WVS4 (space group P-6m2), using the WMoS4 cell parameters
functional: r2SCAN meta-GGA
magnetic moment: 0.16 μB per atom

Fe3NiCr2O8 (space group C2/m)
functional: r2SCAN meta-GGA
magnetic moment: 0.24 μB per atom

Ba2InCoO5 (space group Imma)
functional: PBE+U
magnetic moment: 0.00 μB per atom

TiCo2Ni (space group P4/mmm), under biaxial strain of +1.6% in the (100) plane, other dimensions fixed
functional: DFT-LDA
magnetic moment: 0.38 μB per atom

Eu5Ag19B6 (space group P6/mmm)
functional: PBE+U
magnetic moment: 1.22 μB per atom

SbVSe4 (space group P63/mmc), -3.6% biaxial strain in the (0001) plane, other dimensions held
functional: PBE+D3(BJ)
magnetic moment: 0.13 μB per atom

VS2, 2D form
functional: PBE+U
magnetic moment: 0.33 μB per atom

NiCl2, 2D form, +2.4% equibiaxial in-plane strain
functional: DFT (PBEsol)
magnetic moment: 0.67 μB per atom

AgCrWS4 (space group P2/m)
functional: DFT (PBE)
magnetic moment: 0.21 μB per atom

CaCu5-type LaNi5, under biaxial strain of +1% in the (0001) plane, other dimensions fixed
functional: r2SCAN meta-GGA
magnetic moment: 0.28 μB per atom

Fe2SeTe (space group Pmmn)
functional: DFT (PBE)
magnetic moment: 0.80 μB per atom

FeCo7 (space group Fmmm), -3% biaxial strain parallel to (010)
functional: DFT (PBE)
magnetic moment: 1.75 μB per atom

rutile VO2 (space group P42/mnm), [100] axis strained uniaxially by +2%
functional: DFT-LDA
magnetic moment: 0.28 μB per atom

EuOs2B2 (space group Fddd)
functional: PBE+U
magnetic moment: 1.33 μB per atom

WMnO4 (space group Cmmm)
functional: DFT (PBE)
magnetic moment: 0.73 μB per atom

Ca2FeNiO6 (space group P4/mmm)
functional: DFT (PBE)
magnetic moment: 0.36 μB per atom

NiCrS2Br2, 2D form
functional: DFT (PBEsol)
magnetic moment: 0.46 μB per atom

Sn2CrWTe6, 2D form, using the Ge2CrWTe6 cell parameters
functional: DFT (PBEsol)
magnetic moment: 0.26 μB per atom

VSnS4 (space group P2/m), ε = +1.6% along [001], all other strain components zero
functional: PBE+D3(BJ)
magnetic moment: 0.12 μB per atom

MnCoGe2O6 (space group C2/c)
functional: r2SCAN meta-GGA
magnetic moment: 0.80 μB per atom

Fe4SnGe7 (space group Amm2), +1% biaxial strain parallel to (100)
functional: DFT (PBEsol)
magnetic moment: 0.40 μB per atom

Ru3Ga (space group Fm-3m)
functional: DFT (PBEsol)
magnetic moment: 0.32 μB per atom

Eu2Cu3As4 (space group Ibam)
functional: PBE+U
magnetic moment: 1.55 μB per atom

Mg4LaCo (space group P-62m)
functional: DFT (PBE)
magnetic moment: 0.02 μB per atom